DFT results

With r2SCAN, we obtain for ordered Mg0.2Zn0.8S in R3m a hole mass (harmonic mean over directions) of 0.518 m_e.
As measured, unstrained SnIr (NiAs type, P63/mmc) has a = 3.988, c = 5.567 Å. With PBE, we obtain for NiAs-type SnIr (+4.5% [1-100] uniaxial strain) a lattice constant a of 4.144 Å, a lattice constant c of 5.626 Å, a density of 12.83 g/cm³, a mean distance to the nearest neighbour of 2.734 Å, a shortest distance from Sn to its first shell of neighbours of 2.734 Å and a longest distance from Sn to its first shell of neighbours of 2.750 Å.
Calculations on Lu2AsBi in R-3m with PBEsol yield a volume of 25.3 Å³ per atom.
With PBEsol, we obtain for KZnLuH6 in P3m1 (remark: doubtful) a lattice constant c of 4.129 Å.